When a neutral S-site vacancy (next to 3 Cd and 1 Zn) in Zn<sub>3</sub>CdS<sub>2</sub>Te<sub>2</sub> in No. 156 (32-atom simulation cell, with respect to the elemental phases) is calculated with GGA-PBEsol, the formation energy is 3.07 eV. We ran PET-OMat-S (machine-learned potential) on a neutral Sb-site vacancy (site 2 of 5) in Sb<sub>10</sub>Se<sub>3</sub> in No. 166 (Sb-rich case, periodic cell with 52 atoms) (remark: doubtful: it includes the strain energy of another functional's geometry) and found that its formation energy is 0.96 eV. When a neutral Ni-site vacancy (5-fold site) in Ni<sub>3</sub>CuSr<sub>2</sub>Sb<sub>4</sub> in No. 115 (30-atom simulation cell, with respect to the elemental phases) is calculated with PET-OMat-S (machine-learned potential), the formation energy is 0.61 eV. When a neutral Pd-site vacancy in PdUSb<sub>2</sub> in No. 129 (32-atom simulation cell, with respect to the elemental phases) is calculated with r²SCAN (remark: doubtful: it includes the strain energy of another functional's geometry), the formation energy is -0.78 eV. When a neutral Pb antisite on the Ca site in PbCa<sub>2</sub>I<sub>6</sub> in No. 162 (27-atom simulation cell, with respect to the elemental phases) is calculated with r2SCAN+D3(BJ), the formation energy is 3.36 eV. When a neutral P antisite on the Nb site in Nb<sub>2</sub>ZrP in No. 63 (24-atom simulation cell, with respect to the elemental phases) is calculated with HSE06 (remark: doubtful: it includes the strain energy of another functional's geometry), the formation energy is 0.85 eV. When a neutral Nb-site vacancy in NbSiSe in No. 129 (48-atom simulation cell, with respect to the elemental phases) is calculated with r2SCAN+D3(BJ), the formation energy is 2.72 eV. We ran MACE-MPA-0 (machine-learned potential) on a neutral Pd antisite on the Ag site in AgPdZr<sub>4</sub> in No. 123 (24-atom simulation cell, with respect to the elemental phases) and found that its formation energy is -1.07 eV. When a neutral Ag antisite on the La site (next to 3 Ag and 4 Ni) in AgNiLa<sub>2</sub> in No. 11 (32-atom simulation cell, with respect to the elemental phases) is calculated with r2SCAN+SOC (remark: doubtful: it includes the strain energy of another functional's geometry), the formation energy is 1.00 eV. We ran r2SCAN+rVV10 on a neutral Fe antisite on the Ti site (site 2 of 2) in Pd<sub>12</sub>FeTi<sub>3</sub> in No. 187 (48-atom simulation cell, with respect to the elemental phases) and found that its formation energy is 2.30 eV. We ran LDA on a neutral Ni-site vacancy (next to 2 In, 6 Ni, 2 Sb and 1 Sn) in SnIn<sub>2</sub>Ni<sub>6</sub>Sb in No. 25 (30-atom simulation cell, with respect to the elemental phases) (remark: doubtful: it includes the strain energy of another functional's geometry) and found that its formation energy is -0.16 eV. When a neutral Hf-site vacancy in MoZr<sub>3</sub>Hf<sub>2</sub>N<sub>6</sub> in No. 157 (36-atom simulation cell, with respect to the elemental phases) is calculated with HSE06 (remark: doubtful: it includes the strain energy of another functional's geometry), the formation energy is 5.40 eV. We ran HSE06 on a neutral Pd-site vacancy in BiPdS in No. 198 (24-atom simulation cell, with respect to the elemental phases) (remark: doubtful: it includes the strain energy of another functional's geometry) and found that its formation energy is 1.42 eV. We ran r2SCAN+rVV10 on a neutral Ti-site vacancy in a sheet of Ti<sub>3</sub>ZrTe<sub>8</sub> (36-atom simulation cell, with respect to the elemental phases) (remark: doubtful) and found that its formation energy is 4.28 eV. When a neutral S antisite on the Se site (site 2 of 2) in In<sub>3</sub>Se<sub>2</sub>S in No. 12 (36-atom simulation cell, with respect to the elemental phases) is calculated with vdW-DF-cx (remark: doubtful: it includes the strain energy of another functional's geometry), the formation energy is -0.23 eV. When a neutral Ge-site vacancy (site 4 of 6) in Ge<sub>3</sub>Si in No. 160 (Ge-rich case, periodic cell with 72 atoms) is calculated with HSE06 (remark: doubtful: it includes the strain energy of another functional's geometry), the formation energy is 3.00 eV.